First-principles data

PET-MAD (a learned potential) predicts that N hopping along Si³⁺-S(for O)-Si³⁺ at a rough Si(001)/SiO2 interface (across 21: Si-O-Si 146°) at +5.0% strain has a formation energy relative to the atom in crystalline Si of 0.448 eV and a migration barrier of 0.141 eV.

HSE06 + SOC gives Se for Si in the film (site 9, with 5 Ti and 1 Si as neighbours) at a contact of amorphous Ti0.50Si0.50 on Si, sample 10 a segregation energy from the bulk of -1.82 eV and a shift of the electron barrier of 0.0031 eV.

PET-MAD (a learned potential) gives a Σ13(320) grain boundary in Mo with C for its roomy atom and S for its tight atom a segregation energy per defect of -1.66 eV, a boundary energy of 0.203 J/m² and an excess volume of 0.770 Å.

r2SCAN (our DFT code, on VASP's structure) gives Sb_Si at the a-Ti0.50(Si,Ge)0.50/Si0.5Ge0.5 contact (sample 9, plane 1, site 1, neighbors: 1 Ti, 2 Ge, 2 Si) a segregation energy from the bulk of -0.354 eV and a shift of the electron barrier of -0.0802 eV.

PET-MAD (a learned potential, unrelaxed) predicts that Ga substituting for Si in plane 3 (site 1, 4 Si neighbors) at the a-Ti0.50Si0.50/Si interface, sample 14 has a segregation energy from the bulk of -0.536 eV.

HSE06 + SOC gives In substituting for Ge in plane 1 (site 3, 4 Ge neighbors) at the a-Ti0.50Ge0.50/Ge interface, sample 4 a segregation energy from the bulk of -0.0579 eV and a shift of the electron barrier of 0.204 eV.

PET-MAD (a learned potential) predicts that the Cu Σ9(114) GB (model 2) with two interstitial Si atoms at positions 1 and 2 has a segregation energy per defect of 0.129 eV, a boundary energy of 0.893 J/m² and an excess volume of 1.06 Å.

the mean of r2SCAN and BEEF-vdW gives O/Al(111) (ε = +0.5%) a O adsorption energy at 1/4 ML of -4.47 eV, a O adsorption energy from 1/4 to 1/2 ML of -4.84 eV, a O adsorption energy from 1/2 to 1 ML of -5.13 eV, a change in work function at 1/4 ML of -0.05 eV, a upright O vibration at 1/4 ML of 377 cm⁻¹ and an energy of swapping the top two layers under oxygen of 0.00 eV/atom.